{"compound": "(001) GaPd4La2Ge3 surface", "space_group": "P4mm", "method": "r2SCAN meta-GGA", "surface energy [J/m²]": 1.07}
{"compound": "(211) Hf3P surface", "space_group": "P42/n", "method": "r2SCAN meta-GGA", "surface energy [J/m²]": 2.04}
{"compound": "(001) V4AgO10 surface", "space_group": "Cm", "method": "r2SCAN meta-GGA", "surface energy [J/m²]": 0.22}
{"compound": "(211) CoSbS surface", "space_group": "P213", "system": "no spin", "method": "r2SCAN meta-GGA", "remark": "may be polar", "surface energy [J/m²]": 1.23}
{"compound": "(101) GaMgAgTe3 surface", "space_group": "Cc", "method": "r2SCAN+rVV10", "surface energy [J/m²]": 0.44}
{"compound": "Tb2PtZn", "space_group": "Fm-3m", "system": "(211) surface", "method": "r2SCAN meta-GGA", "surface energy [J/m²]": 1.17}
{"compound": "(12-31) Ni12K2As7 surface", "space_group": "P-6", "system": "no spin", "method": "DFT (PBEsol)", "surface energy [J/m²]": 0.90}
{"compound": "Ta6Zn7", "space_group": "R-3m", "system": "(0001) surface", "method": "r2SCAN meta-GGA", "surface energy [J/m²]": 2.25}
{"compound": "MgCuAs", "space_group": "Pnma", "system": "(100) surface", "method": "r2SCAN meta-GGA", "remark": "may be polar", "surface energy [J/m²]": 0.85}
{"compound": "(101) TiHfSb surface", "space_group": "Pnma", "method": "r2SCAN meta-GGA", "surface energy [J/m²]": 1.52}
{"compound": "(10-12) Ni3Ta2Ge surface", "space_group": "P63/mmc", "method": "r2SCAN meta-GGA", "surface energy [J/m²]": 2.61}
{"compound": "Nd4Cu2O7", "space_group": "C2/m", "system": "(101) surface", "method": "r2SCAN meta-GGA", "surface energy [J/m²]": 0.90}
{"compound": "(10-14) PbGeB2O6 surface", "space_group": "R-3", "method": "r2SCAN meta-GGA", "surface energy [J/m²]": 0.59}
{"compound": "(221) Ga2IrLi surface", "space_group": "Fm-3m", "method": "r2SCAN meta-GGA", "surface energy [J/m²]": 1.04}
{"compound": "(10-2) CsTeSe3 surface", "space_group": "P21/c", "method": "r2SCAN+rVV10", "surface energy [J/m²]": 0.24}
{"compound": "(10-10) AlRhTh surface", "space_group": "P-62m", "method": "r2SCAN meta-GGA", "surface energy [J/m²]": 1.54}